Simulation summary

* cubic ruthenium aluminide (RuAl) in No. 221, point defect V_Al: RPBE + dilute-defect thermodynamics with r2SCAN vibrations (remark: the same calculation in r2SCAN missed its lab check on diffusion in compounds; uses lower magnetic states in which it wasn't relaxed) log10 of the equilibrium concentration per lattice site at 400 °C (stoichiometric crystal) -21.6, log10 of the equilibrium concentration per lattice site at 400 °C (0.2 at.% excess Al) -24.0, log10 of the equilibrium concentration per lattice site at 400 °C (0.2 at.% excess Ru) -19.3
* Al3Ti in I4/mmm, interstitial Al, Al-Al dumbbell on Al's site, oriented about ⟨001⟩, D022 structure: r2SCAN + dilute-defect thermodynamics with r2SCAN vibrations (remark: not checked against measurements; uses lower magnetic states in which it wasn't relaxed) log10 of the equilibrium concentration per lattice site at 400 °C (stoichiometric crystal) -16.1, log10 of the equilibrium concentration per lattice site at 400 °C (0.2 at.% excess Al) -14.3, log10 of the equilibrium concentration per lattice site at 400 °C (0.2 at.% excess Ti) -17.9
* Ni5Al3 in Cmmm, Ni on Al's site, site of multiplicity 2 and symmetry mmm, with the a axis shorter than b: r2SCAN + dilute-defect thermodynamics with r2SCAN vibrations (remark: not checked against measurements) log10 of the equilibrium concentration per lattice site at 400 °C (stoichiometric crystal) -3.9, log10 of the equilibrium concentration per lattice site at 400 °C (0.2 at.% excess Al) -5.2, log10 of the equilibrium concentration per lattice site at 400 °C (0.2 at.% excess Ni) -2.7
* PdAl in P213, interstitial Pd, in an open site, not as a dumbbell, lowest such form found: RPBE + dilute-defect thermodynamics with r2SCAN vibrations (remark: not checked against measurements) log10 of the equilibrium concentration per lattice site at 400 °C (stoichiometric crystal) -20.2, log10 of the equilibrium concentration per lattice site at 400 °C (0.2 at.% excess Al) -23.8, log10 of the equilibrium concentration per lattice site at 400 °C (0.2 at.% excess Pd) -16.6